4H-carborundum, C-site H (HC), Wyckoff 2a site, 4-fold coordinated by Si, mean neighbour distance 1.89 Å by HSE06 (remark: the host's gap may be too narrow) → (3+/+) thermodynamic transition level above the valence band edge 0.84 eV, (3+/+) thermodynamic transition level below the conduction band edge 2.29 eV, (+/0) thermodynamic transition level above the valence band edge 1.99 eV, (+/0) thermodynamic transition level below the conduction band edge 1.15 eV, (0/-) thermodynamic transition level above the valence band edge 2.61 eV, (0/-) thermodynamic transition level below the conduction band edge 0.53 eV
gallium monoarsenide, Ga-site Ru (RuGa), M_tot = 1 μ_B at q = 0, M_tot = 2 μ_B at q = -1 by r²SCAN (remark: the spin is unsure; this method missed its lab check) → (0/-) thermodynamic transition level above the valence band edge 0.94 eV, (0/-) thermodynamic transition level below the conduction band edge 0.01 eV
B-ditantalum pentoxide [C2/c], Ta-site Ce (CeTa) by r²SCAN with HSE06 band edges (remark: less sure for a partly filled d or f shell; the host's gap is unsure; not checked against measurements) → (+/-) thermodynamic transition level above the valence band edge 0.90 eV, (+/-) thermodynamic transition level below the conduction band edge 3.84 eV, (-/2-) thermodynamic transition level above the valence band edge 3.85 eV, (-/2-) thermodynamic transition level below the conduction band edge 0.89 eV
aluminium nitride, B–Mg complex (BAl–MgAl), lowest-energy configuration for each charge state by DD-r²SCAN (remark: its two charges lie on unlike sites or axes; not checked against measurements) → (0/-) thermodynamic transition level above the valence band edge 1.92 eV, pressure derivative of the (0/-1) level position above the valence-band maximum -35 meV/GPa, pressure coefficient of the depth of the (0/-1) charge transition level below the conduction band edge 79 meV/GPa
monoclinic hafnium(IV) oxide [P2₁/c], F–N complex (FO–NO), lowest-energy configuration for each charge state by r²SCAN (remark: one charge would lose its carrier to a band; not checked against measurements) → (0/-) thermodynamic transition level above the valence band edge 4.80 eV, pressure derivative of the (0/-1) level position above the valence-band maximum 18 meV/GPa, pressure coefficient of the depth of the (0/-1) charge transition level below the conduction band edge -13 meV/GPa
a vacancy of N in free-standing monolayer ZrNCl (β) by rev-vdW-DF2 (remark: such values missed their lab check) → (2+/+) thermodynamic transition level above the valence band edge 0.07 eV, (2+/+) thermodynamic transition level below the conduction band edge 1.84 eV, position of the +2/+1 defect transition level relative to E_vac -6.81 eV
hafnium zirconate [Pc], missing Zr atom (VZr), M_tot = 0 μ_B at q = 0, M_tot = 1 μ_B at q = -1 by HSE06 (remark: the same atoms are lower as another defect) → (0/-) thermodynamic transition level above the valence band edge 1.55 eV, (0/-) thermodynamic transition level below the conduction band edge 4.07 eV
wurtzite GaN [P63mc], Ta on Ga's site, net spin 0 μB at charge +2 and 1 μB at charge +1 by HSE06 → (2+/+) thermodynamic transition level above the valence band edge 2.96 eV, (2+/+) thermodynamic transition level below the conduction band edge 0.25 eV
an adatom of Y on free-standing monolayer 2H-MoSe2 by HSE06 (remark: the same atoms are lower as another defect; such values missed their lab check) → (+/0) thermodynamic transition level above the valence band edge 1.28 eV, (+/0) thermodynamic transition level below the conduction band edge 0.70 eV, position of the +1/0 defect transition level relative to E_vac -4.44 eV
Ge adatom on free-standing monolayer GeS (puckered) by r²SCAN+rVV10 (remark: such values missed their lab check) → (2+/+) thermodynamic transition level above the valence band edge -0.06 eV, (2+/+) thermodynamic transition level below the conduction band edge 2.04 eV, position of the +2/+1 defect transition level relative to E_vac -5.39 eV, (+/0) thermodynamic transition level above the valence band edge 0.58 eV, (+/0) thermodynamic transition level below the conduction band edge 1.40 eV, position of the +1/0 defect transition level relative to E_vac -4.75 eV
elemental silicon, vacancy–Cl complex (V_Si–Clᵢ), lowest-energy configuration for each charge state by HSE06 (remark: the spin is unsure) → (+/0) thermodynamic transition level above the valence band edge 0.76 eV, pressure derivative of the (+1/0) level position above the valence-band maximum 9 meV/GPa, pressure coefficient of the depth of the (+1/0) charge transition level below the conduction band edge -26 meV/GPa
Al7 Ga1 N8 [Cm], Co interstitial (Coᵢ), chemically ordered alloy by DD-RSH-CAM (remark: a lower state may be missing; less sure for a partly filled d or f shell; this method missed its lab check) → (2+/+) thermodynamic transition level above the valence band edge 2.61 eV, (2+/+) thermodynamic transition level below the conduction band edge 3.38 eV
gallium monophosphide, Ga-site Co (CoGa) by r²SCAN with HSE06 band edges (remark: less sure for a partly filled d or f shell; a charge may not be stable; this method missed its lab check) → (2+/0) thermodynamic transition level above the valence band edge 0.04 eV, (2+/0) thermodynamic transition level below the conduction band edge 2.22 eV
2H-moly disulfide [P6₃/mmc], N interstitial (Nᵢ) by HSE06 (remark: a lower state may be missing; this method missed its lab check) → (0/-) thermodynamic transition level above the valence band edge 0.69 eV, (0/-) thermodynamic transition level below the conduction band edge 0.76 eV
Ti vacancy in freestanding monolayer TiS₃ by r²SCAN+rVV10 (remark: the same atoms are lower as another defect; such values missed their lab check) → (0/-) thermodynamic transition level above the valence band edge 0.57 eV, (0/-) thermodynamic transition level below the conduction band edge -0.05 eV, position of the 0/-1 defect transition level relative to E_vac -5.02 eV
Al7 In1 N8 [Cm], In-site Ru (RuIn), chemically ordered alloy by DD-RSH-CAM (remark: less sure for a partly filled d or f shell) → (3+/2+) thermodynamic transition level above the valence band edge 0.39 eV, (3+/2+) thermodynamic transition level below the conduction band edge 4.83 eV, (2+/+) thermodynamic transition level above the valence band edge 1.20 eV, (2+/+) thermodynamic transition level below the conduction band edge 4.03 eV, (+/0) thermodynamic transition level above the valence band edge 3.25 eV, (+/0) thermodynamic transition level below the conduction band edge 1.98 eV
rutile magnesium difluoride [P4₂/mnm], Cl interstitial (Clᵢ) by HSE06 (remark: a lower state may be missing; the host's gap may be too narrow; this method missed its lab check) → (+/-) thermodynamic transition level above the valence band edge 3.35 eV, (+/-) thermodynamic transition level below the conduction band edge 6.12 eV
zinc telluride, O interstitial (Oᵢ) by DD-RSH-CAM (remark: a lower state may be missing; spin-orbit coupling matters here, and is left out; this method missed its lab check) → (0/2-) thermodynamic transition level above the valence band edge 1.40 eV, (0/2-) thermodynamic transition level below the conduction band edge 1.41 eV
orthorhombic strontium bismuth tantalum oxide [Cmc2₁], Bi-site Hf (HfBi) by r²SCAN with HSE06 band edges + a hydrogenic model with r²SCAN's band mass (remark: spin-orbit coupling matters here, and is left out; less sure for a partly filled d or f shell; the host's gap is unsure; this method missed its lab check) → (+/0) thermodynamic transition level above the valence band edge 3.77 eV, (+/0) thermodynamic transition level below the conduction band edge 0.00 eV
β-Si3N4 [P63/m], interstitial Si, net spin 1 μB at charge -3 and 0 μB at charge -4, in a metastable form at charge -3 by DD-r²SCAN (remark: an unsure charge correction) → (3-/4-) thermodynamic transition level above the valence band edge 5.65 eV, (3-/4-) thermodynamic transition level below the conduction band edge 1.30 eV
intralayer Pd interstitial in free-standing monolayer 2H-WSe₂ by dielectric-dependent range-separated hybrid r²SCAN (remark: the same atoms are lower as another defect; a charge is only barely stable; such values missed their lab check) → (-/2-) thermodynamic transition level above the valence band edge 1.97 eV, (-/2-) thermodynamic transition level below the conduction band edge 0.61 eV, position of the -1/-2 defect transition level relative to E_vac -3.80 eV
alpha-quartz silicon(IV) oxide, Si-site Cd (CdSi), M_tot = 1 μ_B at q = -1, M_tot = 0 μ_B at q = -2 by HSE06 → (-/2-) thermodynamic transition level above the valence band edge 3.13 eV, (-/2-) thermodynamic transition level below the conduction band edge 4.69 eV
cubic yttrium sesquioxide, Y-site Ge (GeY), lowest-energy configuration for each charge state by DD-r²SCAN (remark: its two charges lie on unlike sites or axes; not checked against measurements) → (+/-) thermodynamic transition level above the valence band edge 4.56 eV, pressure derivative of the (+1/-1) level position above the valence-band maximum 51 meV/GPa, pressure coefficient of the depth of the (+1/-1) charge transition level below the conduction band edge -22 meV/GPa
O adatom on free-standing penta-PdSe₂ monolayer by HSE06 (remark: depends on the cell's size; the carrier is lower when delocalised; such values missed their lab check) → (+/0) thermodynamic transition level above the valence band edge -0.47 eV, (+/0) thermodynamic transition level below the conduction band edge 2.68 eV, position of the +1/0 defect transition level relative to E_vac -6.44 eV
tetragonal barium metatitanate [P4mm], O-site P (PO), lattice site of multiplicity 1 and Wyckoff letter b, bonded to 2 Ti, bond lengths averaging 2.05 Å by HSE06 (remark: the perfect host is probably unstable at 0 K; a charge may not be stable; the host's gap is unsure; not checked against measurements) → (3+/-) thermodynamic transition level above the valence band edge 2.59 eV, (3+/-) thermodynamic transition level below the conduction band edge 0.77 eV
anatase (titanium(IV) oxide), Pd interstitial (Pdᵢ) by DD-RSH-CAM (remark: a lower state may be missing; less sure for a partly filled d or f shell; this method missed its lab check) → (4+/2+) thermodynamic transition level above the valence band edge 1.73 eV, (4+/2+) thermodynamic transition level below the conduction band edge 2.93 eV, (2+/+) thermodynamic transition level above the valence band edge 3.55 eV, (2+/+) thermodynamic transition level below the conduction band edge 1.11 eV, (+/0) thermodynamic transition level above the valence band edge 4.42 eV, (+/0) thermodynamic transition level below the conduction band edge 0.24 eV
InGaZnO4 [P2/m], S on O's site, with its cations ordered, on the O site with 2 Ga + 2 Zn neighbours at a mean 1.99 Å, net spin 1 μB at charge +3 and 0 μB at charge +2, in a metastable form at charge +3 by HISS (remark: one charge is never the lowest (negative U); an unsure charge correction; this method missed its lab check) → (3+/2+) thermodynamic transition level above the valence band edge 0.52 eV, (3+/2+) thermodynamic transition level below the conduction band edge 3.52 eV
YAG (Y3Al5O12) [Ia-3d], interstitial Na by HSE06 (remark: a lower state may be missing; the carriers may be the host's own; the host's gap may be too narrow; this method missed its lab check) → (+/0) thermodynamic transition level above the valence band edge 5.99 eV, (+/0) thermodynamic transition level below the conduction band edge 0.31 eV
Al7 N8 Sc1 [Cm], Zn interstitial (Znᵢ), chemically ordered alloy by r²SCAN with HSE06 band edges (remark: a lower state may be missing; not converged with the cell's size; a charge may not be stable; the host's gap may be too narrow) → (0/-) thermodynamic transition level above the valence band edge 5.19 eV, (0/-) thermodynamic transition level below the conduction band edge 0.15 eV
monolayer puckered SnS (free-standing) containing Sb_Sn by r²SCAN+rVV10+SOC (remark: such values missed their lab check) → (+/-) thermodynamic transition level above the valence band edge 1.25 eV, (+/-) thermodynamic transition level below the conduction band edge 0.54 eV, position of the +1/-1 defect transition level relative to E_vac -3.71 eV
hexagonal boron nitride, B-site Na (NaB) by r²SCAN+rVV10 with HSE06 band edges (remark: the host's gap may be too narrow) → (0/-) thermodynamic transition level above the valence band edge 2.78 eV, (0/-) thermodynamic transition level below the conduction band edge 2.73 eV, (-/2-) thermodynamic transition level above the valence band edge 3.69 eV, (-/2-) thermodynamic transition level below the conduction band edge 1.83 eV
zircon-type hafnium(IV) silicate, O-site P (PO) by G0W0 from r²SCAN + r²SCAN relaxation energies (remark: an unsure finite-size correction; the host's gap may be too narrow; not converged with the cell's size; not checked against measurements) → (5+/3+) thermodynamic transition level above the valence band edge 3.11 eV, (3+/+) thermodynamic transition level above the valence band edge 3.22 eV